Computed values

extra Y atom in OSG (SiCOH) with a methyl group on every Si, q = +1, mean over supercells; r²SCAN (remark: the glass is a bond-switching model; a saddle is unconfirmed); Bader charge of Y at the migration saddle point: 2.15 e; total magnetic moment at the transition state of migration: 0.0 μB; nearest-neighbour distance of Y at the migration saddle point: 1.98 Å; strain energy of the amorphous host at the migration saddle point: 9.69 eV
cubic TiN [Fm-3m, #225], Y diffusion by exchange with a vacancy, occupying the Ti lattice site, associated with a missing Ti atom; r²SCAN; Bader charge on Y at the saddle point: 1.91 e; magnetic moment of Y at the transition state: 0 μB; saddle-point relaxation volume: 10.3 Å^3; minimum Y-N distance at the transition state: 2.03 Å
tetragonal NbAl3 [I4/mmm, #139], Y dopant on an Al site (YAl), lowest-energy inequivalent site; r²SCAN; partial charge on yttrium from Bader analysis: 1.17 e; magnetic moment on the Y atom: 0 μB; V_rel: 15.1 Å^3; closest Y-Nb contact: 2.86 Å; closest Y-Al contact: 2.94 Å
OH-terminated bixbyite Y2O3(111) with a bridging OH density of 3.1 nm⁻², surface Y atom (bonded to 5 O, and to Cl of the adsorbate; 1.5 Å below the adsorbate-free surface's top heavy atom; one of 3 alike) beside the adsorbed product of the step O-H* + TiCl4 → O-TiCl3* + HCl, areal coverage of 0.52 per square nanometer; r²SCAN on r²SCAN+rVV10 geometries (remark: the product may have lower forms); Bader atomic charge q(Y) in the electronic ground state: 2.21 e; QTAIM charge of Y in the presence of the core hole, including the hole's charge: 2.51 e; CLS_max − CLS_min for Y 3d5/2 over like atoms (initial state): 0.12 eV
Ta2C [P-3m1], Y on Ta's site; r²SCAN; partial charge on yttrium from Bader analysis: 1.51 e; magnetic moment on the Y atom: 0 μB; V_rel: 7.9 Å^3; closest Y-C contact: 2.35 Å; closest Y-Ta contact: 3.01 Å